formula & space group & system & method & remark & surface energy [J/m²] & measured \\
\hline
orthorhombic perovskite LaVO$_{3}$ & - & (1 0 0) face, t$_{film}$ = 5.5 Å & PBEsol & not the ground state & 1.23 & - \\
Sc$_{5}$Ru$_{4}$In & P4/mmm & (1 0 1) face, t$_{film}$ = 12.6 Å & PBEsol & - & 2.16 & - \\
LiCl & P6$_{3}$/mmc & (10$\bar{1}$0) face, t$_{film}$ = 12.3 Å & PET-OMat-S+D3(BJ) (machine-learned potential) & - & 0.48 & - \\
La$_{3}$ZnN & R$\bar{3}$c & (11$\bar{2}$0) face, t$_{film}$ = 7.0 Å & SevenNet-l3i5 (machine-learned potential) & - & 0.32 & - \\
Zr4BTe4 & C2/m & (010) surface, 3.7 Å film & HSE06 & doubtful: it includes the strain energy of another functional's geometry & 0.91 & - \\
wurtsalt ZnZrN2 & P3m1 & (11-20) surface, 4.9 Å film & r2SCAN+rVV10 & - & 1.92 & - \\
CoAuIn$_{3}$ & P3m1 & (11$\bar{2}$0) face, t$_{film}$ = 6.7 Å & PET-OMat-S (machine-learned potential) & - & 0.65 & - \\
KInS & Cmcm & (0 0 1) face, t$_{film}$ = 9.0 Å & PBEsol & - & 0.23 & - \\
Ca$_{2}$YGa$_{6}$ & P6/mmm & (10$\bar{1}$0) face, t$_{film}$ = 6.3 Å & HSE12s & doubtful: it includes the strain energy of another functional's geometry & 0.98 & - \\
AgZn2GaS4 & I-42m & (100) surface, 8.2 Å film & PET-MAD-S 1.6 (machine-learned potential) & - & 0.78 & - \\
CsAgS3 & C2/c & (110) surface, 10.3 Å film & MACE-MPA-0 (machine-learned potential) & doubtful: a label or description may not fit the structure that was computed & 0.09 & - \\
Au$_{6}$CuSn$_{12}$ & R$\bar{3}$ & (11$\bar{2}$0) face, t$_{film}$ = 12.1 Å & r2SCAN+rVV10 & - & 0.79 & - \\
InBiTe$_{2}$ & R$\bar{3}$m & (11$\bar{2}$0) face, t$_{film}$ = 9.0 Å & PBEsol & - & 0.35 & - \\
Co2AgAl3 & P4/mmm & (110) surface, 8.0 Å film & SevenNet-l3i5 (machine-learned potential) & - & 1.34 & - \\
NbCuAl & I4mm & (1 0 0) face, t$_{film}$ = 7.2 Å & MACE-MPA-0 (machine-learned potential) & - & 1.90 & - \\
MgCdSTe & R3m & (11$\bar{2}$0) face, t$_{film}$ = 10.8 Å & HSE06 & - & 0.26 & - \\
PdZnIn4 & P4/mmm & (101) surface, 7.4 Å film & r2SCAN+SOC & doubtful: it includes the strain energy of another functional's geometry & 0.70 & - \\
AuAg$_{8}$ & I4/mmm & (1 1 0) face, t$_{film}$ = 12.2 Å & LDA & doubtful: it includes the strain energy of another functional's geometry & 1.31 & - \\
Ba$_{5}$Sr$_{4}$Mg & P4/mmm & (1 1 0) face, t$_{film}$ = 6.1 Å & r2SCAN & - & 0.34 & - \\
CoNi4Cu3 & P3m1 & (11-20) surface, 4.9 Å film & SOGGA & doubtful: it includes the strain energy of another functional's geometry & 2.58 & - \\
Cu$_{6}$Zn & R$\bar{3}$ & (10$\bar{1}$1) face, t$_{film}$ = 12.7 Å & PET-MAD-S 1.6 (machine-learned potential) & - & 1.90 & - \\
TiPt$_{2}$CuAl$_{2}$ & P2/m & (1 1 0) face, t$_{film}$ = 11.3 Å & r2SCAN & - & 0.76 & - \\
Fe$_{2}$ZnAl & I$\bar{4}$m2 & (1 0 0) face, t$_{film}$ = 5.4 Å & HSE06 & doubtful: it includes the strain energy of another functional's geometry & 1.64 & - \\
Pd & R-3m & (0001) surface, 6.8 Å film & HSEsol & doubtful: it includes the strain energy of another functional's geometry & 1.47 & Pd (fcc, Fm-3m): mean surface energy = 2.1 J/m² \\
ScHf$_{2}$Rh$_{4}$Zn & R$\bar{3}$m & (10$\bar{1}$0) face, t$_{film}$ = 3.9 Å & r2SCAN & - & 2.05 & - \\
YRh$_{2}$Zn$_{2}$ & P4/mbm & (1 0 0) face, t$_{film}$ = 14.4 Å & r2SCAN & - & 1.85 & - \\
YIrGa & Pnma & (0 0 1) face, t$_{film}$ = 7.7 Å & LDA & doubtful: it includes the strain energy of another functional's geometry & 1.91 & - \\
TiTaIr$_{2}$ & P4/mmm & (1 1 0) face, t$_{film}$ = 4.1 Å & PET-OMat-S (machine-learned potential) & - & 2.42 & - \\
Ca$_{2}$NiCu & R3m & (11$\bar{2}$0) face, t$_{film}$ = 4.0 Å & HSE06 & doubtful: it includes the strain energy of another functional's geometry & 0.75 & - \\
SrPdNiSb$_{2}$ & P4/nmm & (1 0 0) face, t$_{film}$ = 9.0 Å & PBEsol & - & 0.77 & - \\
ScCuOS & R$\bar{3}$m & (11$\bar{2}$0) face, t$_{film}$ = 5.4 Å & r2SCAN+rVV10 & - & 1.18 & - \\
HgZn$_{2}$Te$_{3}$ & Cc & (0 1 0) face, t$_{film}$ = 6.6 Å & Stillinger-Weber (force field) & - & 0.57 & - \\